Calculations on Pm-3m LaPd3(100) on R-3m AgInO2(01-12) with r2SCAN+rVV10 (remark: this method failed a lab check: work of separation) yield a work of interfacial separation of 1.80 J/m2.
Calculations on Ag(111) deposited on Ca-terminated CaTiO3(010) with r2SCAN+rVV10 yield an interfacial distance of 2.56 Å.
With r2SCAN+rVV10, we obtain for SrF2(111) grown on VN(100) (remark: this method missed its lab check) an out-of-plane electronic dielectric constant of the film of 2.18.
Calculations on the GaAs/GaAs0.5P0.25Sb0.25 interface, strained to GaAs (001) with HSE06 + spin-orbit coupling yield a conduction band lineup (GaAs0.5P0.25Sb0.25 measured from GaAs) of 0.128 eV, a valence band lineup (GaAs measured from GaAs0.5P0.25Sb0.25) of -0.286 eV, a calculated band gap Eg of GaAs of 1.304 eV and a calculated band gap Eg of GaAs0.5P0.25Sb0.25 of 1.146 eV.
With DFT-r2SCAN, we obtain for a PdSn/3C-SiC(100) Schottky contact an interfacial energy σ of 1.61 J/m2.
With r2SCAN with HSE06 band edges, we obtain for an YSn3/GaAs(100) Schottky contact (remark: this method failed its lab check) a Schottky barrier Φn of 0.44 eV and a Schottky barrier Φp of 0.79 eV.
With r2SCAN+rVV10, we obtain for BaCu2Se2(001) grown on Ag2BaGeS4(110) a work of interfacial separation of 1.05 J/m2, a shortest nearest-neighbour distance across the interface of 2.22 Å and an interface dipole of 0.59 eV.
Calculations on the PbZr0.75Ti0.25O3/SrZr0.25Hf0.75O3 interface, strained to SrZr0.25Hf0.75O3 (001) with a dielectric-dependent hybrid + spin-orbit coupling yield a valence band lineup (PbZr0.75Ti0.25O3 measured from SrZr0.25Hf0.75O3) of 1.274 eV, a calculated band gap Eg of PbZr0.75Ti0.25O3 of 3.226 eV and a calculated band gap Eg of SrZr0.25Hf0.75O3 of 6.275 eV.